Calculated properties

DFT-r2SCAN predicts that tetragonal IrCo2Pa in P4/mmm, No. 123 has a distance between the nearest cobalt and iridium atoms of 2.76 angstrom and a distance between the nearest protactinium and cobalt atoms of 2.76 angstrom.
r²SCAN+U gives SrCaCuF6 in C2/c a distance between the nearest copper and fluorine atoms of 1.91 angstrom, a distance between the nearest calcium and fluorine atoms of 2.22 angstrom and a distance between the nearest strontium and fluorine atoms of 2.42 angstrom.
DFT-r2SCAN predicts that MgTeF6 in R-3 has a distance between the nearest magnesium and fluorine atoms of 1.99 angstrom and a distance between the nearest tellurium and fluorine atoms of 2.08 angstrom.
DFT-r2SCAN predicts that Sc3Zr8 in C2/m has a NN Zr–Zr separation of 3.17 angstrom and a distance between the nearest scandium and zirconium atoms of 3.19 angstrom.
DFT-r2SCAN gives cubic AgNi4Ta in F-43m, No. 216 a NN Ni–Ni separation of 2.36 angstrom, a distance between the nearest nickel and silver atoms of 2.76 angstrom and a distance between the nearest tantalum and nickel atoms of 2.76 angstrom.
DFT-r2SCAN predicts that cubic WV in Pm-3m, No. 221 has a distance between the nearest vanadium and tungsten atoms of 2.66 angstrom.
DFT-r2SCAN predicts that rhombohedral ScAgLi2F6 in R3, No. 146 has a distance between the nearest lithium and fluorine atoms of 1.90 angstrom, a distance between the nearest scandium and fluorine atoms of 2.01 angstrom and a distance between the nearest silver and fluorine atoms of 2.34 angstrom.
r²SCAN+rVV10 gives K3InBi2 in Ibam a distance between the nearest indium and bismuth atoms of 2.99 angstrom and a distance between the nearest potassium and bismuth atoms of 3.53 angstrom.
r²SCAN+rVV10 gives monoclinic C2H12Br4HgN6 in C2/c, No. 15 a distance between the nearest nitrogen and hydrogen atoms of 1.01 angstrom, a distance between the nearest carbon and nitrogen atoms of 1.33 angstrom, a distance between the nearest hydrogen and bromine atoms of 2.50 angstrom and a distance between the nearest mercury and bromine atoms of 2.58 angstrom.
r²SCAN+U+rVV10 gives monoclinic VPbNa2Cl8 in P2/m, No. 10 a distance between the nearest vanadium and chlorine atoms of 2.34 angstrom, a distance between the nearest lead and chlorine atoms of 2.67 angstrom and a distance between the nearest sodium and chlorine atoms of 2.69 angstrom.
DFT-r2SCAN gives orthorhombic Nb2AmCs2O7 in Cmcm, No. 63 a distance between the nearest niobium and oxygen atoms of 1.84 angstrom, a distance between the nearest americium and oxygen atoms of 2.48 angstrom and a distance between the nearest cesium and oxygen atoms of 2.86 angstrom.
DFT-r2SCAN gives Y3Au2Si3 in Cmcm a NN Si–Si separation of 2.42 angstrom, a distance between the nearest gold and silicon atoms of 2.54 angstrom and a distance between the nearest yttrium and silicon atoms of 2.98 angstrom.